Simulation summary

r2SCAN meta-GGA gives Zr2Pt2In (P4/mbm) an electronic DOS at the Fermi energy of 0.44 per eV per atom.